DFT results

YZr₂VO₈ [P2/c] was studied in r2SCAN meta-GGA, where its bulk modulus B equals 164 GPa. Within r2SCAN+rVV10, AlNbCl₈ [Immm] is found to have a bulk modulus B of 9 GPa. Within r2SCAN+U+rVV10, Cr₄O₅F₂ [P1̄] is found to have a bulk modulus B of 142 GPa. ZnInAl4As5Te [Pc] was studied in r2SCAN meta-GGA, where its bulk modulus B equals 67 GPa. SrCa₃Ni₁₃ [R3m] was studied in r2SCAN meta-GGA, where its bulk modulus B equals 86 GPa. Within r2SCAN+rVV10, CsCa2NH2 [P-3m1] is found to have a bulk modulus B of 40 GPa. Within DFT-LDA, VCr₄Ga₂Ge₂C₃ [R3m] is found to have a bulk modulus B of 195 GPa. Within r2SCAN+rVV10, AlAsO4 [Cmmm] is found to have a bulk modulus B of 243 GPa. In the lab, AlAsO4 (trigonal, P3121) shows a bulk modulus of 36 GPa. Within r2SCAN meta-GGA, Hf₂TaC₂N [P6₃/mmc] is found to have a bulk modulus B of 284 GPa. NiSe [Cmcm] was studied in DFT-LDA, where its bulk modulus B equals 104 GPa. Within DFT (PBEsol), BaLa₅AlSnO₂ [P4/mmm] is found to have a bulk modulus B of 68 GPa. Within r2SCAN+rVV10, OsSiS [P2₁/c] is found to have a bulk modulus B of 188 GPa. ZrTa5C6 [C2/m] was studied in r2SCAN meta-GGA, where its bulk modulus B equals 321 GPa. Within r2SCAN meta-GGA, La23PdO24(O2)12 [Pm] is found to have a bulk modulus B of 117 GPa. Ag₂Au₃Sc₅O₁₀ [Cmcm] was studied in r2SCAN meta-GGA, where its bulk modulus B equals 143 GPa. Os₂Al₃ [I4/mmm] was studied in r2SCAN meta-GGA, where its bulk modulus B equals 220 GPa.